{"compound": "CHCHCCO adsorbed on the Ir(100) surface", "method": "rev-vdW-DF2", "net atoms-in-molecules (AIM) charge of the adsorbate [e]": -0.57, "adsorbate-induced work function change, one adsorbate per 1.19 nm² [eV]": -0.10, "highest harmonic vibrational frequency of the adsorbate [cm⁻¹]": 3016}